First-principles data

formula  case  functional  remark  desorption energy of the volatile etch product [eV]
fluorinated anatase TiO2(101), with 10.3 F per nm²  reaction TiH* + 3 F* → Ti vacancy + TiHF3(g) at a top Ti atom (originally bonded to 4 O and 2 F), 1.16 nm² cell  rev-vdW-DF2//r2SCAN+rVV10  not checked against measurements; a state may be metastable  3.11
YF3(010) with one added YF3 unit  reaction Y(hfac)3* → Y(hfac)3(g) at the added Y atom (originally bonded to 6 F), 1.66 nm² slab cell  HSE06-D3(BJ)//r2SCAN+rVV10  not checked against measurements  2.18
CuCl (110)  reaction CuBr* → Cu vacancy + CuBr(g) at a top Cu atom (originally bonded to 3 Cl), 1.60 nm² slab cell  HSE06-D3(BJ)//r2SCAN+rVV10  not checked against measurements; the whole slab distorted, so it may not be the real surface  2.98
bare (100) facet of CoO  reaction CoCl2(NH3)* + 2 H* (on O) → Co vacancy holding 2 H + CoCl2(NH3)(g) at a top Co atom (originally bonded to 5 O), 1.42 nm² slab cell  r2SCAN+rVV10  not checked against measurements; a structure isn't fully relaxed  2.96
ZnF2 (110)  reaction Zn(THF)* + 2 F* → Zn vacancy + ZnF2(THF)(g) at a top Zn atom (originally bonded to 5 F), 1.65 nm² slab cell  RPBE//r2SCAN+rVV10  not checked against measurements  1.79
bare (111) facet of CuO  reaction CuCl2(NH3)2* + 2 H* (on O) → Cu vacancy holding 2 H + CuCl2(NH3)2(g) at a top Cu atom (originally bonded to 3 O), 1.39 nm² slab cell  RPBE//r2SCAN+rVV10  not checked against measurements; a state may be metastable; an electron also moves, which the equation doesn't show; another spin state is close in energy; its electronic state is in doubt; r2SCAN+rVV10 distorts this crystal's cell  1.03
MnCl2 (10-14)  reaction Mn(SCH3)2* → Mn vacancy + Mn(SCH3)2(g) at a top Mn atom (originally bonded to 5 Cl), 1.58 nm² slab cell  HSE06-D3(BJ)//r2SCAN+rVV10  not checked against measurements  3.83
β-ZrF4(100) with one added ZrF4 unit  reaction Zr(NH2)4* → Zr(NH2)4(g) at the added Zr atom (originally bonded to 6 F), 1.54 nm² cell  r2SCAN+rVV10  not checked against measurements; a state may be metastable  3.96
five-coordinate site of ScF3(100)  reaction Sc(OiPr)* + 2 F* → Sc vacancy + ScF2(OiPr)(g) at a top Sc atom (originally bonded to 5 F), 1.62 nm² slab cell  HSE06-D3(BJ)//r2SCAN+rVV10  not checked against measurements; includes a rearrangement of the surface; the vacancy's form may be peculiar to r2SCAN+rVV10  6.01
(111) face of β-PbF2  reaction Pb(PMe3)* + 2 F* → Pb vacancy + PbF2(PMe3)(g) at a top Pb atom (originally bonded to 7 F), 1.35 nm² slab cell  RPBE//r2SCAN+rVV10  not checked against measurements; the vacancy's form may be peculiar to r2SCAN+rVV10  2.51
CdF2 (111)  reaction Cd(Me2amd)2* → Cd vacancy + Cd(Me2amd)2(g) (Me2amd = N,N'-dimethylacetamidinate) at a top Cd atom (originally bonded to 7 F), 1.50 nm² slab cell  ωB97M-V//r2SCAN+rVV10  not checked against measurements; a state may be metastable  4.26
α-AlF3(01-12), six-coordinated site  reaction AlH2* + F* → Al vacancy + AlH2F(g) at a top Al atom (originally bonded to 6 F), 1.92 nm² slab cell  HSE06-D3(BJ)//r2SCAN+rVV10  not checked against measurements  4.57
bare beta-Ga2O3(010)  reaction GaCl3(CO)* + 3 H* (on O) → Ga vacancy holding 3 H + GaCl3(CO)(g) at a top Ga atom (originally bonded to 3 O), 1.37 nm² slab cell  rev-vdW-DF2//r2SCAN+rVV10  not checked against measurements; a state may be metastable; the surface is metastable, as it has a lower form  2.66
chlorinated monoclinic HfO2(-111), with 9.2 Cl per nm²  reaction Hf(NH2)4* → Hf vacancy + Hf(NH2)4(g) at a top Hf atom (originally bonded to 4 O and 3 Cl), 1.31 nm² cell  RPBE//r2SCAN+rVV10  not checked against measurements; includes the strain of a crowded layer; may include a rearrangement of the surface  2.00
fluorinated bixbyite Y2O3(111) with 3.1 F/nm²  reaction Y(OCH3)* + 2 F* → Y vacancy + YF2(OCH3)(g) at a top Y atom (originally bonded to 3 O and 3 F), 1.94 nm² slab cell  rev-vdW-DF2//r2SCAN+rVV10  not checked against measurements  7.89
amorphous GaF3  reaction Ga(Me2amd)2* + F* → Ga vacancy + GaF(Me2amd)2(g) (Me2amd = N,N'-dimethylacetamidinate) at a top Ga atom (originally bonded to 5 F), 1.39 nm² cell  HSE06-D3(BJ)//r2SCAN+rVV10  not checked against measurements; one site of one small amorphous model  3.38
MgCl2 (10-14)  reaction Mg(SCH3)2* → Mg vacancy + Mg(SCH3)2(g) at a top Mg atom (originally bonded to 5 Cl), 1.56 nm² slab cell  rev-vdW-DF2//r2SCAN+rVV10  not checked against measurements  3.53
bare (100) facet of NiO  reaction NiCl2(CO)2* + 2 H* (on O) → Ni vacancy holding 2 H + NiCl2(CO)2(g) at a top Ni atom (originally bonded to 5 O), 1.38 nm² slab cell  rev-vdW-DF2//r2SCAN+rVV10  not checked against measurements; a state may be metastable; another spin state is close in energy; electrons also move or pair  2.71
SnF4 (001)  reaction Sn(PEt3)* + 4 F* → Sn vacancy + SnF4(PEt3)(g) at a top Sn atom (originally bonded to 6 F), 1.65 nm² slab cell  r2SCAN+rVV10  not checked against measurements; a state may be metastable  5.61
α-PdCl2 (110)  reaction Pd(NMe3)2* + 2 Cl* → Pd vacancy + PdCl2(NMe3)2(g) at a top Pd atom (originally bonded to 4 Cl), 1.55 nm² slab cell  r2SCAN+rVV10  not checked against measurements; a state may be metastable  2.58
(100) face of β-ZrF4  reaction Zr(CH3COO)3* + F* → Zr vacancy + ZrF(CH3COO)3(g) at a top Zr atom (originally bonded to 6 F), 1.54 nm² slab cell  HSE06-D3(BJ)//r2SCAN+rVV10  not checked against measurements  4.76
CuCl2 (001)  reaction Cu(CNCH3)* + 2 Cl* → Cu vacancy + CuCl2(CNCH3)(g) at a top Cu atom (originally bonded to 4 Cl), 1.67 nm² slab cell  r2SCAN+rVV10  not checked against measurements; a lower magnetic state may exist; a structure isn't fully relaxed; another spin state is close in energy; includes a change of distant moments; its electronic state is in doubt  2.44
fluorinated wurtzite ZnO (10-10) surface with an F coverage of 11.9 nm⁻²  reaction Zn(acnac)2* → Zn vacancy + Zn(acnac)2(g) (acnac = 4-iminopent-2-en-2-olate) at a top Zn atom (originally bonded to 4 F and 1 O), 1.34 nm² slab cell  RPBE//r2SCAN+rVV10  not checked against measurements; the surface is metastable, as it has a lower form  0.23
fluorinated m-ZrO2(-111), F areal density 18.0 × 10¹⁴ cm⁻²  reaction Zr(NMe2)2* + 2 F* → Zr vacancy + ZrF2(NMe2)2(g) at a top Zr atom (originally bonded to 6 F; already out on the surface, 6.4 Å from its lattice site), on a reconstructed surface, cell area 1.33 nm²  RPBE//r2SCAN+rVV10  not checked against measurements; includes a rearrangement of the surface; the surface has many rebuilt forms, and lower ones may exist; the surface is metastable, as it has a lower form  0.30
amorphous SiO2 with 1.4 free OH per nm²  reaction Si(tfac)4* + 4 H* (on O) → Si vacancy holding 4 H + Si(tfac)4(g) (tfac = trifluoroacetylacetonate) at a top Si atom (originally bonded to 4 O), 1.45 nm² cell  HSE06-D3(BJ)//r2SCAN+rVV10  not checked against measurements; a state may be metastable; another Si also takes a fifth neighbour, which the equation doesn't show; crowded by its periodic images; one patch of a glass that a learned potential made; the site is in a strained three-membered ring; the surface is metastable, as it has a lower form  2.44
clean α-Al2O3(0001)  reaction AlCl3(py)* + 3 H* (on O) → Al vacancy holding 3 H + AlCl3(py)(g) (py = pyridine) at a top Al atom (originally bonded to 3 O), 1.37 nm² slab cell  ωB97M-V//r2SCAN+rVV10  not checked against measurements; a state may be metastable  2.72
MgF2 (110)  reaction Mg(OCH3)2* → Mg vacancy + Mg(OCH3)2(g) at a top Mg atom (originally bonded to 5 F), 1.58 nm² slab cell  HSE06-D3(BJ)//r2SCAN+rVV10  not checked against measurements; a state may be metastable  6.02
δ-ZnCl2(100) surface  reaction Zn(SMe2)* + 2 Cl* → Zn vacancy + ZnCl2(SMe2)(g) at a top Zn atom (originally bonded to 4 Cl), 1.82 nm² slab cell  RPBE//r2SCAN+rVV10  not checked against measurements  0.68
amorphous-phase HfF4  reaction Hf(Me2amd)3* + F* → Hf vacancy + HfF(Me2amd)3(g) (Me2amd = N,N'-dimethylacetamidinate) at a top Hf atom (originally bonded to 6 F), 1.39 nm² slab cell  HSE06-D3(BJ)//r2SCAN+rVV10  not checked against measurements; a state may be metastable; one site of one small amorphous model  2.90
SrF2 (111)  reaction Sr(NH2)2* → Sr vacancy + Sr(NH2)2(g) at a top Sr atom (originally bonded to 7 F), 1.29 nm² slab cell  rev-vdW-DF2//r2SCAN+rVV10  not checked against measurements  5.58
LaF3(0001)  reaction La(tfac)* + 2 F* → La vacancy + LaF2(tfac)(g) (tfac = trifluoroacetylacetonate) at a top La atom (originally bonded to 9 F), 1.33 nm² cell  RPBE//r2SCAN+rVV10  not checked against measurements  2.09
InF3 (01-12)  reaction In(dmae)2* + F* → In vacancy + InF(dmae)2(g) (dmae = 2-dimethylaminoethoxide) at a top In atom (originally bonded to 6 F), 1.17 nm² slab cell  rev-vdW-DF2//r2SCAN+rVV10  not checked against measurements  4.28